HISS + transition-state theory with r2SCAN prefactors run on hydrogen-occupied oxygen vacancy (one H) in a-In-Sn-Zn-O, metal atomic ratio In:Sn:Zn = 1:1:1, avg. over sites (remark: a learned potential made the glass; not checked against measurements; in r2SCAN it would probably ionise first at some sites) finished: log10 of the jump rate in Hz at 100 °C, lowest-barrier H hop between metal neighbours, charge state +1 = -15.9, log10 of the jump rate in Hz at 250 °C, lowest-barrier H hop between metal neighbours, charge state +1 = -7.5, log10 of the jump rate in Hz at 400 °C, lowest-barrier H hop between metal neighbours, charge state +1 = -2.8